Compound, Space group, System, Method, Highest long-lived on-site d-electron moment in the paramagnetic (PM) phase [μB], Largest instantaneous d-shell magnetic moment [μB], Quasiparticle mass renormalization
tetragonal Co3Zn intermetallic, P4/mmm, "(110) surface plane, slab thickness = 5.3 Å", PBEsol+DMFT, 1.540, 1.853, 4.313